* Ta2O5 in Cmmm: DFT (LDA) (remark: doubtful) electron effective mass m* 0.38 m0